Calculated properties

1. trigonal Cs2ThI6 in P-3m1: r²SCAN+rVV10 calculated density 4.98 g/cm³, decomposition energy ΔEd (compound minus competing phases) 5 meV atom⁻¹, cohesive energy 3.48 eV/atom
2. Th3N2S2F2 in I-4m2: HSE06 calculated energy band gap 2.24 eV
3. MgAl2SiO6 in R3: r2SCAN V/N 8.5 Å3/atom
4. cubic Rh7Ga8 in Pm-3m: r2SCAN V/N 14.2 Å3/atom